DFT results

- Ti3SiO (010) surface in Cmcm, slab: large: r²SCAN r²SCAN ΔE_ads(F) -2.737 eV
- Co15Ti2Y2 (0001) surface in R-3m, slab: large: r²SCAN r²SCAN ΔE_ads(F) -2.198 eV
- TiZr4C5 (10-110) surface in R-3m, slab: large: r²SCAN r²SCAN ΔE_ads(F) -0.913 eV
- NbMnGe in P-62m, (11-21) surface: r²SCAN r²SCAN ΔE_ads(F) -1.832 eV
- AgCu17Sc (11-20) surface in R3m, slab: large: r²SCAN r²SCAN ΔE_ads(F) -2.271 eV
- Zr6FeAl2 in P-62m, (11-20) surface: r²SCAN r²SCAN ΔE_ads(F) -2.963 eV
- L12 hafnium trialuminide (111) surface: r²SCAN r²SCAN ΔE_ads(F) -1.253 eV
- Zr4LiN5 (001) surface in I4/m, slab: large: r²SCAN r²SCAN ΔE_ads(F) -1.981 eV
- Ti2HfN3 (001) surface in Immm, slab: large: r²SCAN r²SCAN ΔE_ads(F) -2.77 eV
- AlMnFe2 (112) surface in I4/mmm: r²SCAN r²SCAN ΔE_ads(F) -1.347 eV
- Ti2WPd in Fm-3m, (110) surface, slab: large: r²SCAN r²SCAN ΔE_ads(F) -2.134 eV
- zirconium thallium carbide (0001) surface in P6_3/mmc: r²SCAN r²SCAN ΔE_ads(F) -3.275 eV